{"formula": "Mn4 Ta3 Ti1", "sg": "P4/mmm, #123", "xc": "r2SCAN meta-GGA", "DOS at the Fermi level [per eV per atom]": 0.54}
{"formula": "La15Ni8O32", "sg": "Cm", "xc": "r2SCAN+U", "DOS at the Fermi level [per eV per atom]": 0.083}
{"formula": "Au1 Ni1 Sr4", "sg": "C2/c, #15", "xc": "r2SCAN meta-GGA", "DOS at the Fermi level [per eV per atom]": 0.62}
{"formula": "NbZn5", "sg": "Cmmm", "xc": "r2SCAN meta-GGA", "DOS at the Fermi level [per eV per atom]": 0.27}
{"formula": "Au1 Ba1 Mg4 Zn2", "sg": "R-3m, #166", "xc": "r2SCAN meta-GGA", "DOS at the Fermi level [per eV per atom]": 0.44}
{"formula": "CoPd3Al6", "sg": "P3m1", "xc": "r2SCAN meta-GGA", "DOS at the Fermi level [per eV per atom]": 0.31}
{"formula": "In6 La1 Y2", "sg": "P6/mmm, #191", "xc": "r2SCAN meta-GGA", "DOS at the Fermi level [per eV per atom]": 0.51}
{"formula": "VSn4", "sg": "Im-3m", "xc": "r2SCAN meta-GGA", "DOS at the Fermi level [per eV per atom]": 0.38}
{"formula": "Pu5 Si3", "sg": "I4/mcm, #140", "xc": "r2SCAN meta-GGA", "DOS at the Fermi level [per eV per atom]": 1.06}
{"formula": "Ba5 Zn1", "sg": "C2/m, #12", "xc": "r2SCAN meta-GGA", "DOS at the Fermi level [per eV per atom]": 1.00}
{"formula": "Ba1 Ga2 Ge2 Sr1", "sg": "P63/mmc, #194", "xc": "r2SCAN meta-GGA", "DOS at the Fermi level [per eV per atom]": 0.39}
{"formula": "PtInGe", "sg": "C2/m", "xc": "r2SCAN meta-GGA", "DOS at the Fermi level [per eV per atom]": 0.32}
{"formula": "Ir3 Sn1 Te5", "sg": "P2/m, #10", "xc": "r2SCAN meta-GGA", "DOS at the Fermi level [per eV per atom]": 0.40}
{"formula": "Ge3 Pd1 Y2", "sg": "Pmm2, #25", "xc": "r2SCAN meta-GGA", "DOS at the Fermi level [per eV per atom]": 0.35}
{"formula": "Fe2 Ni1", "sg": "C2/m, #12", "xc": "r2SCAN meta-GGA", "DOS at the Fermi level [per eV per atom]": 0.59}
{"formula": "Ag3 Ca1 Sr2", "sg": "P-3m1, #164", "xc": "r2SCAN meta-GGA", "DOS at the Fermi level [per eV per atom]": 0.80}
{"formula": "Hf1 K2 Pu1 Te4", "sg": "P2/m, #10", "xc": "r2SCAN+rVV10", "DOS at the Fermi level [per eV per atom]": 0.47}
{"formula": "As1 Ga2 Ti5", "sg": "Amm2, #38", "xc": "r2SCAN meta-GGA", "DOS at the Fermi level [per eV per atom]": 0.58}
{"formula": "As4 Ca1 Pd3 Sr2", "sg": "P-4m2, #115", "xc": "r2SCAN meta-GGA", "DOS at the Fermi level [per eV per atom]": 0.39}
{"formula": "Co1 H1 P1 Sr1", "sg": "P4/nmm, #129", "xc": "r2SCAN meta-GGA", "DOS at the Fermi level [per eV per atom]": 0.24}
{"formula": "RbYAuTe3", "sg": "Cmcm", "xc": "r2SCAN+rVV10", "DOS at the Fermi level [per eV per atom]": 0.47}
{"formula": "In2 Mg1 Sc1", "sg": "Cmcm, #63", "xc": "r2SCAN meta-GGA", "DOS at the Fermi level [per eV per atom]": 0.34}
{"formula": "Te4 Y3", "sg": "I4/mmm, #139", "xc": "r2SCAN+rVV10", "DOS at the Fermi level [per eV per atom]": 0.29}
{"formula": "O2 S3 Sb3", "sg": "I4/mmm, #139", "xc": "r2SCAN+rVV10", "DOS at the Fermi level [per eV per atom]": 0.014}
{"formula": "Sn2 Sr1", "sg": "Fd-3m, #227", "xc": "r2SCAN meta-GGA", "DOS at the Fermi level [per eV per atom]": 0.30}
{"formula": "Ti3Ni2Pd2As4", "sg": "Pm", "xc": "r2SCAN meta-GGA", "DOS at the Fermi level [per eV per atom]": 0.20}
{"formula": "Ag1 O6 Pt1 Sr2", "sg": "P21/c, #14", "xc": "r2SCAN meta-GGA", "DOS at the Fermi level [per eV per atom]": 0.44}
{"formula": "Ag6 Au5 Zn1", "sg": "C2/m, #12", "xc": "r2SCAN meta-GGA", "DOS at the Fermi level [per eV per atom]": 0.28}
{"formula": "Y5Co2Ge", "sg": "I4/mcm", "xc": "r2SCAN meta-GGA", "DOS at the Fermi level [per eV per atom]": 0.59}
{"formula": "Ni1 O12 S2", "sg": "P-1, #2", "xc": "r2SCAN+rVV10", "DOS at the Fermi level [per eV per atom]": 0.48}
{"formula": "Sn1 Ti2 Zn5", "sg": "Pbam, #55", "xc": "r2SCAN meta-GGA", "DOS at the Fermi level [per eV per atom]": 0.41}
{"formula": "Ge3 Mo5", "sg": "I4/mcm, #140", "xc": "r2SCAN meta-GGA", "DOS at the Fermi level [per eV per atom]": 0.53}